## K2UO4 (I4/mmm), electrons
r²SCAN + SOC results
remark: The undoped crystal's own electrons and holes change the coefficient by 10 μV/K or more up to 10¹⁸ per cm³ at 900 K, and the second set's often at heavier doping and lower temperature too. Those values hang on the gap, and on giving electrons and holes the same relaxation time. r2SCAN usually makes a gap too narrow. HSE06 gives these bands a gap of 3.20 eV; The electrons are so heavy that they may hop rather than move in bands, which the calculation assumes
thermoelectric power at 900 K and a carrier density of 1e+18 cm⁻³: -841 μV/K
thermoelectric power at 900 K and a carrier density of 1e+19 cm⁻³: -655 μV/K
thermoelectric power at 900 K and a carrier density of 1e+20 cm⁻³: -457 μV/K
thermoelectric power at 900 K and a carrier density of 1e+21 cm⁻³: -262 μV/K

## InTeSe3 (P2_1/m), holes
r²SCAN + SOC results
remark: The undoped crystal's own electrons and holes change the coefficient by 10 μV/K or more up to 10²¹ per cm³ at 300 K, up to 10²¹ at 600 K and up to 10²¹ at 900 K, and the second set's often at heavier doping and lower temperature too. Those values hang on the overlap, and on giving electrons and holes the same relaxation time. r2SCAN can close a real gap. HSE06 gives these bands no gap
thermoelectric power at 900 K and a carrier density of 1e+18 cm⁻³: 18 μV/K
thermoelectric power at 900 K and a carrier density of 1e+19 cm⁻³: 19 μV/K
thermoelectric power at 900 K and a carrier density of 1e+20 cm⁻³: 22 μV/K
thermoelectric power at 900 K and a carrier density of 1e+21 cm⁻³: 41 μV/K

## X2 phase Y2SiO5, electrons
HSE06 + SOC results
thermoelectric power at 900 K and a carrier density of 1e+18 cm⁻³: -565 μV/K
thermoelectric power at 900 K and a carrier density of 1e+19 cm⁻³: -368 μV/K
thermoelectric power at 900 K and a carrier density of 1e+20 cm⁻³: -181 μV/K
thermoelectric power at 900 K and a carrier density of 1e+21 cm⁻³: -54 μV/K

## SrMgF4 (Cmc2_1), holes
HSE06 + SOC results
remark: The holes are so heavy that they may hop rather than move in bands, which the calculation assumes
thermoelectric power at 900 K and a carrier density of 1e+18 cm⁻³: 896 μV/K
thermoelectric power at 900 K and a carrier density of 1e+19 cm⁻³: 698 μV/K
thermoelectric power at 900 K and a carrier density of 1e+20 cm⁻³: 500 μV/K
thermoelectric power at 900 K and a carrier density of 1e+21 cm⁻³: 302 μV/K

## BaSrAg2As2 (P-3m1), holes
r²SCAN + SOC results
remark: The undoped crystal's own electrons and holes change the coefficient by 10 μV/K or more up to 10¹⁸ per cm³ at 600 K and up to 10¹⁹ at 900 K, and the second set's often at heavier doping and lower temperature too. Those values hang on the gap, and on giving electrons and holes the same relaxation time. r2SCAN usually makes a gap too narrow. HSE06 gives these bands a gap of 0.52 eV
thermoelectric power at 900 K and a carrier density of 1e+18 cm⁻³: 99 μV/K
thermoelectric power at 900 K and a carrier density of 1e+19 cm⁻³: 208 μV/K
thermoelectric power at 900 K and a carrier density of 1e+20 cm⁻³: 148 μV/K

## BiCuW2O8 (P-1), electrons
r²SCAN + SOC results
remark: The undoped crystal's own electrons and holes change the coefficient by 10 μV/K or more up to 10¹⁹ per cm³ at 900 K, and the second set's often at heavier doping and lower temperature too. Those values hang on the gap, and on giving electrons and holes the same relaxation time. r2SCAN usually makes a gap too narrow. HSE06 gives these bands a gap of 1.81 eV
thermoelectric power at 900 K and a carrier density of 1e+18 cm⁻³: -466 μV/K
thermoelectric power at 900 K and a carrier density of 1e+19 cm⁻³: -512 μV/K
thermoelectric power at 900 K and a carrier density of 1e+20 cm⁻³: -340 μV/K
thermoelectric power at 900 K and a carrier density of 1e+21 cm⁻³: -148 μV/K

## Ba2NbN3 (C2/c), electrons
HSE06 + SOC results
thermoelectric power at 900 K and a carrier density of 1e+18 cm⁻³: -664 μV/K
thermoelectric power at 900 K and a carrier density of 1e+19 cm⁻³: -466 μV/K
thermoelectric power at 900 K and a carrier density of 1e+20 cm⁻³: -273 μV/K
thermoelectric power at 900 K and a carrier density of 1e+21 cm⁻³: -121 μV/K

## Y3Ag3TeS8 (R-3m), holes
r²SCAN + SOC results
thermoelectric power at 900 K and a carrier density of 1e+18 cm⁻³: 735 μV/K
thermoelectric power at 900 K and a carrier density of 1e+19 cm⁻³: 537 μV/K
thermoelectric power at 900 K and a carrier density of 1e+20 cm⁻³: 342 μV/K
thermoelectric power at 900 K and a carrier density of 1e+21 cm⁻³: 170 μV/K

## Ni2In-type SrH2, electrons
HSE06 + SOC results
thermoelectric power at 900 K and a carrier density of 1e+18 cm⁻³: -646 μV/K
thermoelectric power at 900 K and a carrier density of 1e+19 cm⁻³: -448 μV/K
thermoelectric power at 900 K and a carrier density of 1e+20 cm⁻³: -255 μV/K
thermoelectric power at 900 K and a carrier density of 1e+21 cm⁻³: -94 μV/K

## CaH4P2O8 (P-1), holes
HSE06 + SOC results
remark: The holes are so heavy that they may hop rather than move in bands, which the calculation assumes
thermoelectric power at 900 K and a carrier density of 1e+18 cm⁻³: 845 μV/K
thermoelectric power at 900 K and a carrier density of 1e+19 cm⁻³: 647 μV/K
thermoelectric power at 900 K and a carrier density of 1e+20 cm⁻³: 449 μV/K
thermoelectric power at 900 K and a carrier density of 1e+21 cm⁻³: 250 μV/K

## CuPN2 (I-42d), electrons
r²SCAN + SOC results
thermoelectric power at 900 K and a carrier density of 1e+18 cm⁻³: -538 μV/K
thermoelectric power at 900 K and a carrier density of 1e+19 cm⁻³: -342 μV/K
thermoelectric power at 900 K and a carrier density of 1e+20 cm⁻³: -168 μV/K

## GaGeSb (P-3m1), holes
r²SCAN + SOC results
remark: The undoped crystal's own electrons and holes change the coefficient by 10 μV/K or more up to 10²⁰ per cm³ at 300 K, up to 10²⁰ at 600 K and up to 10²⁰ at 900 K, and the second set's often at heavier doping and lower temperature too. Those values hang on the overlap, and on giving electrons and holes the same relaxation time. r2SCAN can close a real gap. HSE06 gives these bands no gap
thermoelectric power at 900 K and a carrier density of 1e+18 cm⁻³: 0 μV/K
thermoelectric power at 900 K and a carrier density of 1e+19 cm⁻³: 2 μV/K
thermoelectric power at 900 K and a carrier density of 1e+20 cm⁻³: 28 μV/K
thermoelectric power at 900 K and a carrier density of 1e+21 cm⁻³: 71 μV/K

## CsLaZnTe3 (Cmcm), electrons
HSE06 + SOC results
thermoelectric power at 900 K and a carrier density of 1e+18 cm⁻³: -628 μV/K
thermoelectric power at 900 K and a carrier density of 1e+19 cm⁻³: -430 μV/K
thermoelectric power at 900 K and a carrier density of 1e+20 cm⁻³: -235 μV/K
thermoelectric power at 900 K and a carrier density of 1e+21 cm⁻³: -84 μV/K

## CoAuSe2 (R-3m), holes
r²SCAN + SOC results
remark: The undoped crystal's own electrons and holes change the coefficient by 10 μV/K or more up to 10²⁰ per cm³ at 300 K, up to 10²⁰ at 600 K and up to 10²¹ at 900 K, and the second set's often at heavier doping and lower temperature too. Those values, of which some even have their sign reversed, hang on the overlap, and on giving electrons and holes the same relaxation time. r2SCAN can close a real gap. HSE06 gives these bands a gap of 0.36 eV
thermoelectric power at 900 K and a carrier density of 1e+18 cm⁻³: -95 μV/K
thermoelectric power at 900 K and a carrier density of 1e+19 cm⁻³: -93 μV/K
thermoelectric power at 900 K and a carrier density of 1e+20 cm⁻³: -73 μV/K
thermoelectric power at 900 K and a carrier density of 1e+21 cm⁻³: 68 μV/K

## RbLu(SO4)2 (P2/c), holes
HSE06 + SOC results
remark: The holes are so heavy that they may hop rather than move in bands, which the calculation assumes
thermoelectric power at 900 K and a carrier density of 1e+18 cm⁻³: 879 μV/K
thermoelectric power at 900 K and a carrier density of 1e+19 cm⁻³: 681 μV/K
thermoelectric power at 900 K and a carrier density of 1e+20 cm⁻³: 482 μV/K
thermoelectric power at 900 K and a carrier density of 1e+21 cm⁻³: 284 μV/K

## Ga4SnO7 (Pmn2_1), holes
HSE06 + SOC results
thermoelectric power at 900 K and a carrier density of 1e+18 cm⁻³: 795 μV/K
thermoelectric power at 900 K and a carrier density of 1e+19 cm⁻³: 596 μV/K
thermoelectric power at 900 K and a carrier density of 1e+20 cm⁻³: 398 μV/K
thermoelectric power at 900 K and a carrier density of 1e+21 cm⁻³: 199 μV/K